zinc-blende AlAs in F-43m, vacancy on Al's site, charge -3, no free-carrier scattering, 1e20 defects/cm³ by PBEsol (partly with r2SCAN force constants) + T-matrix and Boltzmann transport (remark: the same calculation in r2SCAN missed its lab check on dopants that give free carriers; the defect's scattering is probably a little low; the change in the bonds probably reaches beyond the atoms calculated; a lower structure may have been missed; this charge state may not be the stable one) → phonon heat conductivity at a temperature of 200 K 31.9 W/m-K, phonon heat conductivity at a temperature of 400 K 19.3 W/m-K, phonon heat conductivity at a temperature of 600 K 14.2 W/m-K
amorphous Al2O3 with 7.2×10¹⁴ OH/cm², inhibitor layer of butylamine (bound by BuNH2 + OH* → C4H10N* + H2O), 1.11 nm² surface unit cell by optB88-vdW//r2SCAN+rVV10 (remark: r2SCAN+rVV10 missed its lab check on layers' densities and losses; one patch of a glass that a learned potential made; some protons have moved; the full layer is unfavourable at 200 °C and 100 Pa; the slab has a lower form) → saturation coverage θ_sat (filled until no sites remain or further molecules gain over 0.5 eV less than the first) 3.6 molecules per nm²